First-principles data

compound, symmetry, method, hole mass (in the ab plane) [m_e], hole mass (along c) [m_e]
Cs2Rb2ZnP2, R-3m, r2SCAN+rVV10, 2.0, 1.2
NaLiCd2F6, R3, DFT-r2SCAN, 4.4, 3.2